| compound | symmetry | system | method | density of states within about 0.4 eV of the Fermi energy [states/eV per atom] |
|---|---|---|---|---|
| AlNbCN | P3m1 | Mo substituting for Nb (next to 1 C and 4 N), 1 in 12 | r2SCAN+rVV10 | 0.163 |